Relaxed structures from a DFT study of these cases:
- a Ga vacancy with added 2 H near the interface of amorphous Al2O3 on amorphous InGaZnO4
- a Ga vacancy near the interface of amorphous Al2O3 on amorphous InGaZnO4

They can include metastable forms and reference structures, such as a clean host or a free molecule. Learned potentials proposed many of the starting structures, and made any amorphous part.

A periodic cell (Al52Ga19H2In20O158Zn20, net moment 1 μB), relaxed in r2SCAN:
271
Lattice="11 0 0 0 11 0 0 0 25.6374" pbc="T T T"
O 7.586 9.482 0.22
O 0.288 9.918 0.246
Ga 8.303 3.753 0.317
In 2.577 3.948 0.491
Zn 6.943 0.247 0.686
Zn 3.559 0.535 0.682
O 5.715 7.186 0.66
Ga 5.697 5.299 1.087
O 8.969 5.332 1.093
In 3.584 7.514 1.085
O 1.395 7.717 1.13
In 9.418 9.088 1.063
O 5.857 3.223 1.181
In 10.95 6.146 1.167
O 3.842 5.387 1.307
O 3.082 2.201 1.635
O 9.083 2.669 1.618
Zn 10.987 2.893 1.645
O 3.346 9.802 1.589
O 0.403 0.971 1.745
Zn 1.469 9.632 1.857
O 0.927 4.476 2.176
O 5.81 0.278 2.341
O 9.636 7.536 2.544
O 8.796 10.589 2.482
Ga 5.803 2.107 2.581
O 6.394 5.555 2.877
Zn 8.441 5.806 2.956
Ga 10.37 0.301 3.097
O 4.295 7.695 3.101
Ga 2.838 2.021 3.432
Zn 8.84 2.876 3.522
O 0.395 9.722 3.505
In 4.275 9.877 3.489
O 1.049 6.728 3.705
O 7.164 2.058 3.829
O 4.591 2.672 3.891
Zn 4.996 4.682 3.994
Ga 1.341 4.883 3.961
Ga 10.717 7.977 3.991
O 2.888 0.347 4.132
In 7.381 10.907 4.16
O 9.321 4.554 4.273
Zn 2.866 7.129 4.289
In 6.017 7.316 4.33
O 1.629 3.011 4.354
O 10.098 1.461 4.498
O 6.023 9.382 4.465
O 3.206 5.195 4.551
Zn 1.599 10.185 5.048
O 7.906 6.91 5.053
O 2.962 8.836 5.152
Ga 5.687 2.404 5.524
O 6.17 4.203 5.54
O 8.747 10.059 5.533
Zn 0.081 2.974 5.638
O 10.632 8.121 5.788
O 0.831 4.913 5.876
O 6.543 0.865 5.955
In 8.235 4.993 5.983
O 5.051 6.832 6.175
In 2.766 4.033 6.351
In 9.764 0.551 6.515
O 4.104 2.321 6.582
Zn 0.275 6.531 6.739
In 8.646 8.242 6.665
O 0.817 10.739 6.739
O 9.667 2.648 7.012
In 3.858 8.297 6.976
Zn 2.703 0.942 7.111
O 1.441 2.521 7.145
O 4.118 10.404 7.339
O 9.401 6.287 7.398
Zn 5.608 5.428 7.469
O 1.733 7.667 7.632
In 6.319 10.813 7.705
O 7.382 4.475 7.837
O 7.007 8.807 7.909
Ga 0.808 9.282 7.917
O 3.936 4.523 7.995
O 8.392 0.427 8.153
In 8.048 2.573 8.515
O 6.033 1.907 8.63
Ga 4.37 2.765 8.555
O 10.088 9.043 8.601
In 0.219 3.05 8.774
Zn 8.557 5.514 9.04
O 3.281 1.227 9.119
O 4.115 8.34 9.101
Ga 3.809 10.259 9.236
O 5.841 6.12 9.367
O 1.908 9.808 9.354
O 10.871 1.128 9.523
O 9.431 3.802 9.643
Zn 2.294 7.464 9.586
In 6.21 8.139 9.778
O 5.608 10.434 9.874
O 1.685 3.836 9.998
In 9.295 10.92 9.996
Zn 1.575 0.558 10.094
Ga 9.994 7.9 10.116
O 8.348 7.041 10.234
O 0.473 6.894 10.336
O 4.542 3.463 10.396
Zn 6.049 1.361 10.539
Ga 4.631 5.362 10.497
O 8.021 1.52 10.591
O 3.102 6.316 10.902
Ga 2.894 2.969 11.176
O 9.745 9.364 11.29
H 3.656 8.756 11.489
In 1.219 5.289 11.558
O 2.17 1.374 11.688
In 9.221 2.815 11.704
O 3.353 9.637 11.768
O 5.981 8.437 11.918
Zn 7.75 6.29 11.987
O 5.228 1.199 12.241
O 5.622 5.803 12.165
O 10.977 3.655 12.256
Zn 5.239 10.271 12.261
O 8.162 4.501 12.391
O 2.851 4.155 12.566
H 3.389 6.971 12.568
O 10.13 1.04 12.749
Ga 0.949 1.268 13.036
Ga 9.812 8.956 13.095
O 8.363 7.724 13.265
Ga 2.311 9.171 13.301
O 3.283 7.482 13.398
O 0.578 8.302 13.373
Zn 4.336 4.791 13.477
O 0.619 5.615 13.604
Ga 5.964 1.992 13.676
Ga 6.666 8.365 13.691
O 7.812 2.165 13.784
O 1.563 10.769 13.924
O 5.905 3.81 13.971
Al 0.09 3.999 14.041
O 6.318 10.149 14.043
Al 7.785 4.039 14.05
O 0.998 2.508 14.34
Al 0.684 6.999 14.595
O 9.534 9.935 14.603
In 9.345 1.055 14.786
O 9.469 3.815 14.835
O 7.489 5.568 15.019
O 3.152 9.226 15.067
O 5.755 7.597 15.209
O 4.153 5.703 15.279
Al 3.697 7.514 15.283
O 5.351 1.431 15.369
O 10.259 7.236 15.584
Al 6.228 10.902 15.637
O 2.023 6.785 15.677
Al 2 10.437 15.662
O 3.107 3.415 15.814
Al 5.853 5.708 15.808
Al 8.696 6.482 15.999
Al 1.437 2.527 16.077
O 0.699 4.278 16.072
Al 2.464 5.06 16.066
Al 9.872 8.967 16.062
O 7.857 0.299 16.218
O 2.286 1.009 16.308
Al 4.624 2.749 16.399
O 8.234 8.22 16.361
O 0.511 9.661 16.368
O 10.561 1.878 16.476
Al 9.842 3.58 16.657
O 5.768 4.104 16.734
O 5.565 9.739 16.776
Al 6.557 8.214 16.919
O 8.092 2.811 17.226
O 8.95 5.154 17.175
O 3.98 7.66 17.272
O 6.65 6.386 17.363
Al 7.298 4.333 17.601
O 2.764 10.16 17.673
Al 7.916 1.153 17.765
O 2.54 5.227 17.837
Al 4.227 9.304 17.835
O 4.323 1.948 17.927
Al 2.661 1.063 18.143
O 1.566 2.594 18.053
Al 1.016 9.586 18.081
Al 2.764 6.883 18.332
O 10.338 3.521 18.488
O 6.504 0.534 18.641
Al 10.905 1.794 18.624
Al 1.175 4.316 18.63
O 1.4 7.95 18.561
O 10.212 9.101 18.552
O 9.342 0.816 18.749
O 6.769 8.504 18.703
O 0.903 0.214 18.819
O 0.135 5.755 18.883
Al 7.222 6.787 19.137
Al 9.475 5.051 19.208
O 7.486 4.742 19.317
O 8.96 6.838 19.331
Al 10.713 7.444 19.272
Al 5.143 1.517 19.468
O 4.571 9.344 19.624
Al 9.494 10.304 19.651
Al 6.401 9.97 19.785
O 3.361 0.892 19.881
O 3.482 6.741 19.945
O 1.892 4.252 20.339
O 5.971 6.391 20.345
O 0.464 1.924 20.436
O 6.011 2.804 20.453
O 8.009 10.178 20.51
Al 0.99 0.209 20.713
Al 4.864 7.765 20.744
Al 6.174 4.626 20.782
O 2.083 9.765 20.845
O 5.585 0.353 20.875
O 9.787 4.712 20.94
Al 3.776 10.477 20.944
O 0.125 7.484 21.001
Al 2.967 5.479 21.058
O 10.462 10.375 21.079
Al 1.311 3.007 21.472
O 6.218 8.78 21.456
O 4.395 4.575 21.631
Al 6.613 1.66 21.821
Al 0.072 5.789 21.813
Al 1.679 8.181 21.774
O 3.63 8.249 22.007
Al 7.604 9.619 22.137
O 1.843 6.285 22.156
O 8.28 2.341 22.252
O 7.204 4.858 22.3
Al 8.888 4.196 22.389
O 1.014 0.48 22.529
O 2.707 2.462 22.494
O 0.45 3.98 22.638
O 3.881 10.938 22.758
Al 4.158 3.374 22.915
Al 10.623 10.249 22.87
O 6.996 0.103 23.009
O 9.074 9.081 22.99
O 5.625 2.403 23.127
O 9.8 5.947 23.089
Al 2.483 0.861 23.307
O 0.782 8.866 23.277
O 5.038 6.438 23.6
Al 4.157 7.907 23.637
Al 6.592 5.757 23.711
Al 5.36 10.829 23.746
Al 9.289 7.467 23.766
Al 8.717 1.727 23.876
O 10.013 0.536 24.187
O 9.323 3.547 24.206
O 7.591 7.164 24.196
Al 0.109 3.94 24.334
O 5.372 9.122 24.252
O 4.068 3.478 24.683
O 2.84 8.047 24.767
O 2.157 0.539 24.967
Al 5.723 2.649 25.025
Al 1.056 8.4 25.016
O 6.699 4.603 25.098
O 5.204 0.814 25.229
O 7.513 1.953 25.184
O 1.001 5.157 25.214
O 10.274 7.671 25.233
Al 6.57 8.221 25.206
O 0.592 2.582 25.349
Al 0.453 0.748 25.511

A periodic cell (Al52Ga19H2In20O158Zn20, net moment 1 μB), relaxed in r2SCAN:
271
Lattice="11 0 0 0 11 0 0 0 25.6374" pbc="T T T"
O 7.585 9.479 0.218
O 0.287 9.915 0.249
Ga 8.298 3.753 0.321
In 2.571 3.942 0.492
Zn 6.941 0.247 0.683
Zn 3.555 0.527 0.671
O 5.705 7.186 0.668
Ga 5.691 5.296 1.094
O 8.955 5.337 1.099
In 3.568 7.501 1.098
O 1.382 7.711 1.136
In 9.414 9.081 1.074
O 5.858 3.216 1.187
In 10.939 6.139 1.17
O 3.837 5.376 1.31
O 3.076 2.195 1.626
O 9.077 2.67 1.622
O 3.344 9.789 1.574
O 0.397 0.967 1.747
Zn 10.983 2.89 1.652
Zn 1.467 9.626 1.866
O 0.917 4.479 2.19
O 5.813 0.277 2.335
O 8.796 10.583 2.485
Ga 5.806 2.102 2.592
O 9.642 7.53 2.558
O 6.375 5.544 2.887
Zn 8.428 5.806 2.968
Ga 10.371 0.288 3.104
O 4.258 7.678 3.12
Ga 2.831 2.012 3.424
Zn 8.836 2.861 3.528
O 0.402 9.715 3.522
In 4.271 9.86 3.477
O 1.058 6.725 3.752
O 7.157 2.047 3.856
O 4.582 2.655 3.898
Zn 4.975 4.665 3.999
Ga 1.336 4.873 3.984
Ga 10.721 7.974 4.012
O 2.881 0.327 4.088
In 7.369 10.894 4.167
O 9.301 4.546 4.274
In 5.989 7.299 4.345
O 1.622 2.992 4.354
Zn 2.868 7.126 4.371
O 6.021 9.361 4.436
O 10.091 1.45 4.503
O 3.194 5.175 4.588
O 7.877 6.885 5.068
Zn 1.619 10.207 5.066
O 2.98 8.855 5.202
Ga 5.663 2.376 5.543
O 8.741 10.032 5.517
O 6.135 4.187 5.559
Zn 0.099 2.921 5.656
O 10.606 8.095 5.812
O 0.819 4.871 5.901
O 6.488 0.817 5.969
In 8.231 4.968 5.991
O 5.003 6.831 6.182
In 2.759 3.994 6.384
In 9.737 0.524 6.513
O 4.093 2.281 6.619
In 8.611 8.224 6.673
O 0.784 10.72 6.739
Zn 0.25 6.495 6.751
O 9.669 2.618 7.027
In 3.846 8.307 7.047
O 1.449 2.474 7.176
Zn 2.716 0.881 7.259
Zn 5.592 5.385 7.409
O 9.371 6.261 7.415
O 4.072 10.368 7.548
O 1.702 7.638 7.638
In 6.239 10.788 7.749
O 7.37 4.417 7.83
O 6.963 8.782 7.902
Ga 0.759 9.248 7.881
O 3.944 4.488 8.033
O 8.357 0.399 8.142
In 8.034 2.536 8.525
Ga 4.358 2.719 8.593
O 10.041 9.011 8.592
O 6.016 1.859 8.678
In 0.194 3.016 8.777
Zn 8.502 5.491 9.048
O 3.275 1.228 9.224
O 4.094 8.245 9.166
O 5.898 6.102 9.307
O 1.814 9.736 9.372
O 10.872 1.099 9.533
Zn 2.213 7.575 9.626
Ga 3.768 10.108 9.577
O 9.409 3.786 9.664
In 6.21 8.118 9.8
O 1.635 3.888 9.984
O 5.671 10.336 9.959
In 9.287 10.896 9.97
Zn 1.574 0.511 10.131
Ga 9.973 7.899 10.125
O 8.334 7.037 10.249
O 4.531 3.461 10.428
Ga 4.739 5.311 10.438
O 0.461 6.899 10.371
Zn 6.057 1.282 10.571
O 8.017 1.489 10.586
O 3.11 6.255 10.828
Ga 2.854 3.024 11.171
O 9.753 9.37 11.287
In 1.049 5.23 11.549
O 3.367 9.789 11.595
O 2.102 1.46 11.675
In 9.17 2.785 11.725
H 3.272 6.706 11.693
Zn 7.771 6.314 12.022
O 5.928 8.282 12.018
O 5.63 5.796 12.104
O 5.212 1.192 12.249
O 10.948 3.57 12.298
Zn 5.135 10.23 12.29
O 8.185 4.52 12.401
O 2.784 4.24 12.556
O 10.082 1 12.758
H 4.338 7.737 12.757
Ga 0.895 1.305 13.008
Ga 9.89 9.026 13.102
Ga 2.401 9.252 13.101
O 3.505 7.501 13.228
O 8.436 7.766 13.266
O 0.663 8.328 13.298
Zn 4.322 4.866 13.425
O 0.433 5.646 13.553
Ga 5.94 2.023 13.652
Ga 6.76 8.398 13.731
O 7.793 2.182 13.761
O 1.548 10.783 13.831
O 5.883 3.843 13.95
Al 7.769 4.052 14.045
O 6.33 10.17 14.01
Al 0.062 4.003 14.085
O 0.961 2.494 14.354
Al 0.659 7.035 14.524
O 9.569 9.941 14.644
In 9.335 1.068 14.789
O 9.436 3.788 14.86
O 3.184 9.268 14.95
O 7.503 5.597 15.001
Al 3.727 7.562 15.22
O 5.784 7.623 15.203
O 5.348 1.449 15.35
O 4.178 5.736 15.253
O 2.063 6.791 15.495
Al 2.001 10.459 15.538
O 10.297 7.263 15.6
Al 6.223 10.923 15.611
O 3.115 3.433 15.788
Al 5.867 5.729 15.793
O 0.709 4.306 16.005
Al 2.482 5.088 16.008
Al 8.729 6.497 15.975
Al 1.45 2.54 16.066
Al 9.907 8.982 16.128
O 7.846 0.329 16.205
O 2.286 1.004 16.272
O 8.246 8.222 16.349
O 0.577 9.663 16.324
Al 4.632 2.771 16.376
O 10.558 1.889 16.502
Al 9.81 3.575 16.67
O 5.778 4.12 16.71
O 5.583 9.751 16.755
Al 6.575 8.225 16.909
O 8.083 2.832 17.25
O 8.948 5.172 17.166
O 3.955 7.694 17.229
O 6.638 6.396 17.363
Al 7.291 4.364 17.601
O 2.81 10.193 17.688
Al 7.909 1.166 17.762
O 2.518 5.272 17.78
Al 4.255 9.319 17.827
O 4.333 1.971 17.905
O 1.581 2.613 18.02
Al 1.073 9.615 18.03
Al 2.68 1.071 18.111
Al 2.774 6.909 18.319
O 10.203 9.117 18.444
O 10.351 3.542 18.477
O 1.406 7.975 18.534
O 6.5 0.541 18.633
Al 10.911 1.803 18.587
Al 1.181 4.336 18.607
O 9.342 0.824 18.733
O 6.769 8.517 18.692
O 0.907 0.223 18.791
O 0.14 5.776 18.861
Al 7.224 6.801 19.134
Al 9.48 5.075 19.196
Al 10.723 7.465 19.236
O 7.49 4.77 19.315
O 8.967 6.865 19.314
Al 5.146 1.538 19.454
O 4.582 9.353 19.622
Al 9.502 10.301 19.61
Al 6.406 9.982 19.781
O 3.369 0.919 19.862
O 3.488 6.748 19.926
O 1.898 4.263 20.314
O 5.975 6.409 20.348
O 0.472 1.932 20.407
O 6.016 2.822 20.443
O 8.023 10.176 20.49
Al 0.996 0.215 20.685
Al 4.866 7.78 20.745
Al 6.176 4.643 20.785
O 2.102 9.78 20.833
O 5.589 0.371 20.865
O 9.788 4.732 20.925
Al 3.786 10.508 20.925
Al 2.967 5.489 21.046
O 0.135 7.508 20.968
O 10.478 10.356 21.037
Al 1.307 3.017 21.451
O 6.22 8.798 21.451
O 4.393 4.586 21.625
Al 6.614 1.676 21.817
Al 0.065 5.814 21.793
Al 1.685 8.195 21.763
O 3.627 8.233 22.009
O 1.833 6.29 22.137
Al 7.612 9.632 22.124
O 8.285 2.351 22.246
O 7.21 4.867 22.299
Al 8.898 4.209 22.383
O 1.009 0.486 22.502
O 2.701 2.472 22.482
O 0.437 3.978 22.625
O 3.882 10.948 22.744
Al 10.627 10.252 22.845
Al 4.153 3.383 22.912
O 6.995 0.11 22.997
O 9.078 9.088 22.974
O 5.625 2.418 23.121
O 9.798 5.966 23.07
Al 2.475 0.866 23.292
O 0.784 8.872 23.268
O 5.038 6.434 23.606
Al 4.149 7.899 23.643
Al 6.593 5.756 23.716
Al 5.359 10.826 23.737
Al 9.283 7.477 23.764
Al 8.722 1.736 23.871
O 10.016 0.538 24.171
O 9.322 3.558 24.204
O 7.587 7.169 24.198
O 5.364 9.121 24.25
Al 0.111 3.933 24.326
O 4.062 3.476 24.681
O 2.829 8.034 24.77
O 2.151 0.537 24.951
Al 5.721 2.65 25.024
Al 1.049 8.4 25.016
O 6.693 4.601 25.102
O 5.203 0.814 25.219
O 7.515 1.956 25.177
O 0.994 5.151 25.215
O 10.269 7.673 25.229
Al 6.56 8.221 25.211
O 0.586 2.578 25.35
Al 0.45 0.743 25.509

A periodic cell (Al52Ga19H2In20O158Zn20, charge +1), relaxed in r2SCAN:
271
Lattice="11 0 0 0 11 0 0 0 25.6374" pbc="T T T"
O 7.587 9.484 0.216
O 0.282 9.912 0.247
Ga 8.296 3.75 0.327
In 2.57 3.935 0.503
Zn 6.964 0.253 0.708
Zn 3.556 0.519 0.672
O 5.698 7.177 0.656
Ga 5.689 5.291 1.099
O 8.959 5.326 1.11
In 3.565 7.496 1.101
O 1.381 7.712 1.141
In 9.414 9.082 1.069
O 5.858 3.214 1.193
In 10.941 6.136 1.174
O 3.834 5.37 1.322
O 3.084 2.184 1.633
O 9.072 2.652 1.62
Zn 10.975 2.88 1.65
O 3.344 9.79 1.586
O 0.399 0.959 1.751
Zn 1.465 9.633 1.86
O 0.92 4.459 2.182
O 5.819 0.277 2.355
O 9.631 7.532 2.544
O 8.778 10.598 2.468
Ga 5.788 2.104 2.599
O 6.37 5.534 2.891
Zn 8.425 5.81 2.974
Ga 10.354 0.29 3.1
O 4.266 7.667 3.114
Ga 2.82 1.997 3.424
Zn 8.823 2.855 3.517
O 0.385 9.715 3.505
In 4.261 9.852 3.491
O 1.035 6.703 3.721
O 7.137 2.069 3.87
O 4.566 2.658 3.91
Zn 4.96 4.668 3.99
Ga 1.313 4.859 3.974
Ga 10.718 7.971 3.986
O 2.879 0.327 4.122
In 7.352 10.897 4.154
O 9.326 4.529 4.264
Zn 2.848 7.107 4.317
In 5.987 7.291 4.347
O 1.62 2.985 4.36
O 6.014 9.351 4.446
O 10.08 1.446 4.505
O 3.179 5.168 4.591
O 7.891 6.861 5.026
Zn 1.588 10.191 5.051
O 2.939 8.828 5.156
Ga 5.661 2.384 5.533
O 8.741 10.044 5.494
Zn 0.068 2.916 5.631
O 6.118 4.197 5.575
O 10.618 8.098 5.785
O 6.453 0.811 5.949
O 0.799 4.865 5.892
In 8.268 4.958 5.98
O 5 6.816 6.185
In 2.723 3.974 6.354
In 9.728 0.519 6.524
O 4.086 2.319 6.643
In 8.628 8.218 6.612
Zn 0.26 6.5 6.739
O 0.781 10.711 6.74
O 9.65 2.622 7.023
In 3.791 8.29 6.998
Zn 2.673 0.844 7.208
O 1.435 2.46 7.156
Zn 5.639 5.351 7.351
O 9.387 6.264 7.39
O 4.031 10.35 7.473
O 1.682 7.631 7.635
In 6.216 10.766 7.706
O 7.395 4.444 7.82
O 6.949 8.747 7.778
Ga 0.746 9.24 7.885
O 8.322 0.402 8.134
O 3.896 4.514 8.057
In 8.007 2.542 8.518
Ga 4.32 2.62 8.585
O 10.016 9.036 8.569
O 6.007 1.868 8.661
In 0.168 2.992 8.751
Zn 8.572 5.478 9.038
O 4.08 8.225 9.104
O 3.231 1.141 9.192
O 5.78 5.977 9.377
O 1.809 9.682 9.396
O 10.848 1.061 9.46
Ga 3.778 10.099 9.531
In 6.189 7.998 9.581
O 9.396 3.767 9.663
Zn 2.173 7.592 9.666
O 5.662 10.36 9.823
Ga 4.192 5.231 9.853
O 1.6 3.852 9.969
In 9.248 10.904 9.963
Zn 1.524 0.462 10.101
Ga 9.943 7.936 10.102
O 8.32 7.038 10.195
O 4.408 3.42 10.363
O 0.383 6.897 10.358
Zn 6.052 1.221 10.539
O 8.007 1.503 10.6
O 2.973 6.216 10.794
Ga 2.79 2.96 11.158
O 9.79 9.403 11.287
In 1.067 5.263 11.523
O 6.213 8.586 11.63
O 3.446 9.782 11.608
O 2.038 1.399 11.652
In 9.124 2.837 11.726
Zn 7.983 6.441 12.045
H 3.266 6.835 12.098
O 5.282 1.157 12.266
O 10.876 3.656 12.293
O 8.103 4.605 12.388
Zn 5.193 10.21 12.359
O 2.7 4.134 12.563
O 6.127 7.417 12.554
O 10.082 0.993 12.782
H 4.474 7.468 12.82
Ga 0.893 1.277 13.036
O 3.499 7.348 12.982
Ga 9.982 9.128 13.114
Ga 2.434 9.273 13.06
O 8.624 7.817 13.347
O 0.728 8.36 13.314
Ga 5.986 2.045 13.643
O 0.529 5.678 13.584
O 7.827 2.258 13.765
Zn 4.013 4.415 13.794
O 5.842 3.868 13.931
O 1.627 10.793 13.854
Al 7.751 4.123 14.04
Al 0.06 4.044 14.061
Ga 6.979 8.318 14.052
O 6.359 10.053 14.075
O 0.944 2.522 14.336
Al 0.689 7.076 14.557
O 9.623 9.975 14.703
In 9.336 1.082 14.802
O 9.439 3.901 14.871
O 3.236 9.179 14.873
O 7.479 5.658 15.005
O 5.366 1.436 15.332
O 4.159 5.752 15.32
Al 3.739 7.554 15.449
O 5.749 7.605 15.371
O 2.061 6.82 15.583
Al 2.085 10.431 15.551
Al 6.226 10.902 15.635
O 3.16 3.461 15.711
O 10.331 7.274 15.66
Al 5.86 5.738 15.848
O 0.737 4.305 16.035
Al 8.769 6.482 15.971
Al 1.425 2.529 16.051
Al 2.444 5.102 16.073
O 7.842 0.347 16.21
O 2.315 1.019 16.247
Al 9.94 8.993 16.189
O 8.204 8.22 16.262
O 0.649 9.631 16.304
Al 4.66 2.755 16.377
O 10.56 1.912 16.482
Al 9.81 3.596 16.676
O 5.798 4.111 16.712
O 5.591 9.75 16.809
Al 6.581 8.206 16.988
O 8.951 5.183 17.185
O 8.094 2.846 17.264
O 3.941 7.704 17.322
O 6.645 6.368 17.437
Al 7.296 4.378 17.638
O 2.835 10.193 17.626
Al 7.912 1.178 17.772
O 2.541 5.26 17.831
O 4.344 1.977 17.902
Al 4.274 9.337 17.894
O 1.595 2.612 18.004
Al 1.099 9.616 18.012
Al 2.693 1.08 18.1
Al 2.756 6.898 18.398
O 10.179 9.118 18.36
O 10.365 3.541 18.484
O 6.511 0.544 18.647
Al 10.921 1.801 18.595
Al 1.184 4.324 18.636
O 1.408 7.995 18.572
O 9.359 0.818 18.718
O 6.806 8.513 18.736
O 0.931 0.218 18.769
O 0.154 5.777 18.853
Al 9.495 5.073 19.218
Al 7.242 6.784 19.191
Al 10.732 7.461 19.245
O 8.985 6.871 19.334
O 7.516 4.767 19.353
Al 5.156 1.537 19.464
Al 9.502 10.292 19.592
O 4.596 9.347 19.657
O 3.388 0.9 19.843
Al 6.42 9.984 19.82
O 3.49 6.742 19.981
O 1.894 4.256 20.337
O 0.489 1.92 20.394
O 6.022 2.819 20.45
O 5.979 6.399 20.382
O 8.041 10.192 20.507
Al 1.011 0.202 20.676
Al 6.178 4.631 20.819
Al 4.879 7.769 20.797
O 2.121 9.778 20.83
O 5.596 0.371 20.878
O 9.81 4.728 20.936
Al 3.799 10.508 20.949
O 0.155 7.498 20.971
O 10.502 10.322 21.005
Al 2.969 5.472 21.09
Al 1.301 3.001 21.469
O 6.242 8.8 21.463
O 4.397 4.566 21.644
Al 6.624 1.674 21.831
Al 0.077 5.809 21.817
Al 1.699 8.194 21.777
O 3.633 8.253 22.032
Al 7.628 9.637 22.144
O 8.294 2.349 22.25
O 1.839 6.288 22.169
O 7.219 4.861 22.316
Al 8.909 4.21 22.398
O 1.009 0.485 22.487
O 2.702 2.46 22.486
O 0.437 3.968 22.638
Al 10.634 10.246 22.836
O 3.889 10.953 22.756
Al 4.154 3.364 22.929
O 7.004 0.11 23.009
O 9.096 9.085 22.973
O 5.629 2.407 23.131
O 9.798 5.962 23.076
Al 2.471 0.856 23.298
O 0.796 8.877 23.268
O 5.044 6.44 23.578
Al 6.595 5.758 23.727
Al 4.154 7.903 23.663
Al 9.285 7.473 23.771
Al 5.366 10.832 23.755
Al 8.726 1.733 23.878
O 10.023 0.535 24.163
O 9.325 3.555 24.213
O 7.59 7.173 24.203
Al 0.113 3.926 24.341
O 5.367 9.124 24.259
O 4.062 3.466 24.692
O 2.83 8.031 24.779
O 2.147 0.524 24.953
Al 5.723 2.644 25.037
Al 1.049 8.398 25.02
O 6.69 4.602 25.109
O 5.209 0.812 25.237
O 7.517 1.954 25.182
O 0.997 5.147 25.219
O 10.276 7.668 25.229
Al 6.564 8.224 25.219
O 0.59 2.568 25.355
Al 0.448 0.736 25.512
